Calculated properties

Neutral antisite Al on the Co sublattice in Al₂Co (space group P3̄m1, trigonal) (27-atom supercell, Al-rich conditions) was studied in DFT (LDA) (remark: doubtful: it includes the strain energy of another functional's geometry), where its formation enthalpy equals -0.45 eV. A (100)-cut slab of hafnia (HfO₂) (approximately 7 Å thick, with S on the outermost O sites) was studied in DFT-PBEsol, where its work function Φ equals 4.21 eV. the (1 1 0) fcc iridium surface (space group Fm3̄m, cubic) (slab thickness = 8.1 Å) was studied in DFT-PBEsol, where its E_surf equals 3.30 J/m^2. the (112̄0) Al₂InP₃ surface (space group P3m1, trigonal) (slab thickness = 5.9 Å) was studied in PBE+D3, where its electron affinity equals 5.08 eV. Within rSCAN, As on the Ge site (site 2 of 5) in Ge₅Si₃ (space group P3m1, trigonal) (1 of 20 replaced) is found to have a substitution energy of 0.54 eV. Zn₅S₃Se₂ (space group R3m, rhombohedral) was studied in HSE06+D3(BJ), where its theoretical largest energy gap near the Fermi level equals 2.639 eV and its theoretical HOMO-LUMO energy gap ΔE_HL equals 2.639 eV. Within DFT-PBE, a neutral As vacancy defect (site 2 of 3) in Al₅PAs₃Sb (space group Imm2, orthorhombic) (30 atoms per supercell) is found to have an average outward breathing displacement of the defect's nearest neighbours of -0.249 Å and a displacement d_max of the most displaced host atom of 0.303 Å. the (1 1 0) CsCl-type AlSc surface (slab thickness = 21.3 Å) was studied in RPBE, where its density of states within about 0.2 eV of the Fermi energy equals 0.505 states/eV per atom.